First-principles data

HSE06 gives TaNb2O6 (P42/mnm) a calculated band gap with spin-orbit coupling of 0.00 eV.
r2SCAN+U gives Rb2Co3AcF12 (R-3) a calculated band gap with spin-orbit coupling of 0.00 eV.
r2SCAN gives Pd5Bi4 (I4/m) a calculated band gap with spin-orbit coupling of 0.00 eV.
r2SCAN predicts that Sr2PtCu (Amm2) has a calculated band gap with spin-orbit coupling of 0.00 eV.
r2SCAN predicts that Sc6TeSe2S3 (C2/m) has a calculated band gap with spin-orbit coupling of 0.00 eV.
r2SCAN+rVV10 gives Ca3Pd2Bi3 (Cmcm) a calculated band gap with spin-orbit coupling of 0.00 eV.
r2SCAN gives La2Pd4CuSn3 (P-4m2) a calculated band gap with spin-orbit coupling of 0.00 eV.
r2SCAN gives Ba4MgAu3 (Pmm2) a calculated band gap with spin-orbit coupling of 0.00 eV.